We ran PBE on a neutral vacancy on the O sublattice (VO) (site 2 of 4) in MgGa2O4 in R3m (28 atoms per supercell, pure elements as reference) (remark: doubtful: it includes the strain energy of another functional's geometry) and found that its energy of formation is 5.24 eV.
When the (110) surface of rock-salt SrTe in Fm-3m (11.7 Å film) is calculated with PBE (remark: doubtful: it includes the strain energy of another functional's geometry), the surface energy per unit area is 0.58 J/m2.
When ordered Zn0.5Hg0.5S in Cm is calculated with HSE06@PBE, the calculated Eg is 1.63 eV.
We ran LDA on a nanosheet of BN in Fmm2 (5-layer-thick film) and found that its calculated Eg is 4.18 eV. In the lab, BN (hexagonal, P63/mmc) shows a band gap of 5.9 eV (monolayer, 298 K, approximate value).
When Hg2ZnTe3 (010) in Imm2 (6.9 Å thick film) is calculated with HSEsol, the electron affinity χ is 4.00 eV.
When Mo3Fe2CoB3 in Amm2 is calculated with MACE-MPA-0 (machine-learned potential), the isotropic shear modulus μ (Hill approximation) is 119.6 GPa, the Young's modulus (Voigt–Reuss–Hill average) is 315.3 GPa, the ω_max(Γ) of the simulation cell is 507.0 cm-1, the E_mix (ref. MoFeB and MoCoB, both P-62m) is -0.617 meV atom⁻¹, the Poisson's ratio (Voigt–Reuss–Hill average) is 0.318 and the longitudinal acoustic velocity (polycrystalline average) is 7.101 km/s.
When Co substituting for Li in NaLiTaNbO6 in R3 (1 in 4) is calculated with PBE, the cell spin magnetic moment is 2 μ_B and the largest single-site spin moment (m_max) is 1.984 μ_B.
We ran revPBE on neutral H in an interstitial position (H_i) in VMoN2 in P-3m1 (36-atom supercell) and found that its density of states N(E) averaged over approximately EF ± 0.4 eV is 0.456 states/eV per atom.
We ran HSE03 on Au on the Zn site (AuZn) in Cd2ZnS2Se in P3m1 (1 of 4 replaced) and found that its calculated largest eigenvalue gap in the neighborhood of the Fermi level is 1.297 eV and its calculated HOMO-LUMO gap is 0.000 eV.
When Nb5Sb4 in I4/m is calculated with PBEsol, the density of states N(E) averaged over approximately EF ± 0.2 eV is 0.461 states/eV per atom.
We ran rev-vdW-DF2 on a sheet of ZrOS in P3m1 (3 layers) and found that its energy of cleavage is 0.69 J/m2.
When a sheet of Ni2P2Se5S is calculated with PBE (remark: not the ground state; doubtful: the cell and its end members may not have kept one structure), the ΔE_mix vs. isostructural 2D NiPS3 and 2D NiPSe3 is 2.822 meV atom⁻¹.
When TaVC in P3m1 is calculated with r²SCAN, the density of states N(E) averaged over approximately EF ± 0.4 eV is 0.408 states/eV per atom.
When ordered In0.25Ga0.75Sb0.5As0.5 in Amm2 is calculated with r²SCAN, the volume per atom is 27.3 Å^3/atom.
When Se on the Cl site (SeCl) in fluorite-type SrCl2 in Fm-3m (doped with 25% selenium) is calculated with HSE06, the calculated HOMO-LUMO gap is 0.000 eV.
We ran HSE06@PBE on a (10-10)-oriented slab of InAs (about 8 Å thick, with nitrogen in place of the outermost arsenic) and found that its electron affinity χ is 4.56 eV.
We ran PBE on Bi on the Sb site (BiSb) in skutterudite FeSb3 (1 of 24 replaced) and found that its density of states N(E) averaged over approximately EF ± 0.4 eV is 0.726 states/eV per atom, its spin polarization around the Fermi energy is -60.16 %, its cell spin magnetic moment is 7.465 μ_B and its largest single-site spin moment (m_max) is 0.925 μ_B.
We ran PET-OMat-S (machine-learned potential) on PbGeCSi in P3m1 and found that its volume per atom is 20.5 Å^3/atom.
When dhcp Co (0001) in P63/mmc (13.9 Å thick film) is calculated with r²SCAN, the density of states N(E) averaged over approximately EF ± 0.2 eV is 0.697 states/eV per atom, the spin polarization around the Fermi energy is -64.47 % and the largest single-site spin moment (m_max) is 1.852 μ_B.
When Al8GeP7 in P-4m2 (long dopant–dopant distance) is calculated with PET-MAD-S 1.6 (machine-learned potential), the energy change ΔE on forming the pair from isolated defects is 0.042 eV.
When neutral H in an interstitial position (H_i) in ordered Si0.5Ge0.25Sn0.25 in P3m1 (32-atom supercell) is calculated with TPSS, the density of states N(E) averaged over approximately EF ± 0.4 eV is 0.128 states/eV per atom.
When GaAlN2 in P3m1 (under -2% of biaxial strain in the (0001) plane) is calculated with PBE+D3, the calculated largest eigenvalue gap in the neighborhood of the Fermi level is 2.921 eV and the calculated HOMO-LUMO gap is 2.921 eV.
When a (11-20)-oriented slab of CoAg (about 8 Å thick, with copper in place of the outermost silver) is calculated with PBEsol, the average nearest-neighbor distance ⟨dNN⟩ is 2.367 angstrom, the thickness t measured between outermost atomic centres is 6.427 angstrom and the shortest interatomic distance between a substituted site and the remainder of the film is 2.490 angstrom.
We ran PBE on substitutional Pt (PtPd) in face-centered cubic Pd (1 of 27 replaced) (remark: doubtful: the average over energy may be far from the value at the Fermi level itself, and can even change the other way) and found that its density of states N(E) averaged over approximately EF ± 0.4 eV is 1.639 states/eV per atom.
We ran PBEsol on TaZrCN in P4/mmm and found that its density of states N(E) averaged over approximately EF ± 0.2 eV is 0.319 states/eV per atom and its average electron speed at the Fermi level is 8.918 10⁵ m/s.
We ran PBEsol on ordered Cd0.2Hg0.2Zn0.6S (11-20) in R3m (5.9 Å thick film) and found that its E_vac − E_VBM is 6.01 eV.
We ran PBEsol on a neutral Li interstitial in Cs2LiGaF6 in P-3m1 (30-atom cell, from the pure elements) and found that its energy of formation is 1.17 eV.
We ran r²SCAN on Li2NaPb in Fm-3m and found that its a-axis length is 6.975 angstrom, its density is 4.778 g/cc, its average nearest-neighbor distance ⟨dNN⟩ is 3.020 angstrom and its average distance from Pb to its 8 nearest neighbors is 3.020 angstrom.
We ran r²SCAN on Mn on the Si site (MnSi) in ordered Ge0.8Si0.2 in I-4m2 (1 of 6 replaced) and found that its cell spin magnetic moment is 3 μ_B and its largest single-site spin moment (m_max) is 3.624 μ_B.
We ran LDA on a neutral vacancy on the P sublattice (VP) in marcasite RuP2 (in the phosphorus-rich limit, using a cell of 24 atoms) (remark: doubtful: it includes the strain energy of another functional's geometry) and found that its energy of formation is 3.86 eV.
We ran PBEsol on Nb substituting for Hf in HfSiO4 in I41/amd (1 in 6) and found that its cell spin magnetic moment is 0.999 μ_B and its largest single-site spin moment (m_max) is 0.757 μ_B.
When Ba2SrCdGe4Si in Cm is calculated with HSE06, the calculated Eg is 0.00 eV.